r2SCAN+D3(BJ)-ATM gives a (110)-oriented ZnSr₂PAs surface in Cmc2₁, no. 36 (16.3 Å slab) an electron affinity of 1.68 eV.

PET-MAD-S 1.6 (machine-learned potential) gives a (001)-oriented InCuAu surface in I4/mmm, no. 139 (13.6 Å slab) a surface energy γ of 0.72 J/m^2.

r2SCAN+rVV10 predicts that InMnLa₃S₇ in P6₃, no. 173 (remark: not the ground state) has a ΔHf of -2.01 eV/atom.

PBEsol gives a (100)-oriented MoCs₂OBr₅ surface in I4mm, no. 107 (7.5 Å slab) an electron affinity of 4.69 eV.